Simulation summary

Calculations on Sn3GeO8 (Pmmm) (+1% biaxial strain in the (010) plane) with PET-OMat-S+D3(BJ) (machine-learned potential) yield an E_strained − E_unstrained of 3.388 meV atom⁻¹ and a direction-averaged in-plane stress σip (positive for tension) of 4.514 GPa.

Calculations on tetragonal VCu8 (I4/mmm) with rSCAN yield a DOS near EF (about ±0.2 eV) of 0.472 states/eV per atom, a spin polarization ratio near the Fermi energy of 24.01 % and a maximum local spin moment of 2.131 Bohr magnetons.